DFT results

crystal  symmetry  method  result
Sc3Mg2Ru  P4/mmm, no. 123  r2SCAN meta-GGA  absolute value of eQV_zz/h at the ruthenium nucleus 48.6 MHz; highest ν_NQR(Ru) 14.6 MHz
BaCo2Ga6Al3  P6/mmm, no. 191  r2SCAN meta-GGA  absolute value of eQV_zz/h at the cobalt nucleus 17.0 MHz; highest ν_NQR(Co) 3.64 MHz; EFG Vzz (Ga) -4.26 ×10²¹ V/m²; asymmetry parameter of the electric field gradient at Ga 0.76; absolute value of eQV_zz/h at the gallium nucleus 17.6 MHz; highest ν_NQR(Ga) 9.62 MHz
Nb2GaC  R-3m, no. 166  r2SCAN meta-GGA  absolute value of eQV_zz/h at the gallium nucleus 64.1 MHz; highest ν_NQR(Ga) 32.0 MHz; EFG Vzz (C) 0.15 ×10²¹ V/m²; asymmetry parameter of the electric field gradient at C 0.00
ThCr2Ge2  I4/mmm, no. 139  r2SCAN meta-GGA  absolute value of eQV_zz/h at the chromium nucleus 6.01 MHz; highest ν_NQR(Cr) 3.00 MHz; EFG Vzz (Ge) 9.88 ×10²¹ V/m²; asymmetry parameter of the electric field gradient at Ge 0.00; absolute value of eQV_zz/h at the germanium nucleus 46.8 MHz; highest ν_NQR(Ge) 7.81 MHz
Li2Cu2PuS4  C2/m  r2SCAN meta-GGA  absolute value of eQV_zz/h at the copper nucleus 1.24 MHz; highest ν_NQR(Cu) 0.659 MHz
Sr2EuTeO6  P21/c, no. 14  r2SCAN meta-GGA  absolute value of eQV_zz/h at the europium nucleus 76.9 MHz; highest ν_NQR(Eu) 20.8 MHz; EFG Vzz (Te) -0.88 ×10²¹ V/m²; asymmetry parameter of the electric field gradient at Te 0.79
CoPd  R-3m, no. 166  r2SCAN meta-GGA  absolute value of eQV_zz/h at the palladium nucleus 68.7 MHz; highest ν_NQR(Pd) 20.6 MHz
Hf3NiPd2Ga3  P-6, no. 174  r2SCAN meta-GGA  absolute value of eQV_zz/h at the gallium nucleus 14.3 MHz; highest ν_NQR(Ga) 8.22 MHz